Task: estimate the PBEsol result for Cs3Rb2CuBiSb (space group R3m).
Answer: longitudinal speed of sound in a polycrystal 2.174 km/s, transverse speed of sound in a polycrystal 1.157 km/s and elastic Debye temperature 111.2 K

Q: What does r2SCAN+SOC give for a Ti2NbIn(001) slab (space group Cmcm) (film thickness 7.1 Å) (remark: doubtful: it includes the strain energy of another functional's geometry)?
A: The surface energy is 1.96 J/m².

Q: What does HSE06 give for a neutral Cs vacancy in Cs2TcCl4I2 (space group I4/mmm) (cell size N_atoms = 36)?
A: The density of states within about 0.4 eV of the Fermi level is 0.423 states/eV per atom.

Task: estimate the rev-vdW-DF2 result for the (001) surface of MgSnSi2O6 (space group C2/c) (10.3 Å film).
Answer: ionization energy 5.89 eV

Task: estimate the HSE03+SOC result for a GaAl3N3As(11-20) slab (space group P3m1) (film thickness 8.2 Å).
Answer: calculated band gap 0.84 eV

Task: estimate the HSE06 result for Ag at the Au position in Pt3Au (space group C2/m) (substituted fraction x = 1/9).
Answer: density of states within about 0.4 eV of the Fermi level 0.788 states/eV per atom

Q: What does r²SCAN give for CrPt6Ga (space group P4/mmm)?
A: The lattice constant a is 3.907 Å and the lattice constant c is 7.798 Å.

Q: What does r2SCAN+SOC give for Se at the Sb position (next to 3 Ca, 1 Hf and 2 Zr) in Ca2HfZrSb4 (space group P2/m) (substituted fraction x = 1/16) (remark: doubtful: it includes the strain energy of another functional's geometry)?
A: The substitution energy is -1.45 eV.

Task: estimate the r²SCAN result for P at the C position (next to 4 Ge) in SnGe5C2 (space group Cm) (substituted fraction x = 1/8).
Answer: substitution energy -1.47 eV

Task: estimate the PBEsol result for a Rh3Pd(100) slab (space group I4/mmm) (film thickness 3.8 Å).
Answer: calculated band gap 0.00 eV

Q: What does r2SCAN+rVV10 give for Fe at the Ni position (site 3 of 3) in Ca2IrNi4Sb3 (space group C222) (substituted fraction x = 1/12)?
A: The density of states within about 0.4 eV of the Fermi level is 0.699 states/eV per atom, the spin polarisation near the Fermi level is -5.64 %, the net spin moment of the cell is 5.353 μB and the largest spin moment on one atom is 2.753 μB.

Q: What does PBEsol give for PbMn2O6 (space group P-31m) (remark: not the ground state)?
A: The lattice constant a is 4.919 Å and the lattice constant c is 4.642 Å.

Q: What does HSE12 give for a CaNbBi2O8(010) slab (space group Cmmm) (film thickness 3.6 Å)?
A: The density of states within about 0.2 eV of the Fermi level is 0.431 states/eV per atom.

Task: estimate the r²SCAN result for a HfV3In2C2(11-20) slab (space group P3m1) (film thickness 7.6 Å).
Answer: density of states within about 0.2 eV of the Fermi level 0.598 states/eV per atom

Q: What does r²SCAN give for the (110) surface of Ti3MoRh2 (space group P4/mmm) (4.4 Å film)?
A: The work function is 4.35 eV.

Task: estimate the r²SCAN result for a Ni2Cu(110) slab (space group C2/c) (film thickness 10.7 Å) (remark: doubtful).
Answer: work function 4.52 eV